Q: What does r2SCAN+rVV10 give for the band of the antisymmetric N-H stretch of weakly hydrogen-bonded NH2 bonded to N (one mode per cell) at the reacting site after the step O-MoCl4* + N2H4 → O-MoCl3(NHNH2)* + HCl (earlier: MoCl5 binds at O-H and loses Cl as HCl) on OH-terminated α-cristobalite SiO2(101) with 4.9 single Si-OH groups per nm² (1.6 nm² cell) (remark: such values missed their lab check in r2SCAN+rVV10; the product may have lower forms)?
A: The vibrational frequency in the harmonic approximation is 3591 cm-1 and the harmonic frequency ω of the deuterated analog (D for H) is 2665 cm-1.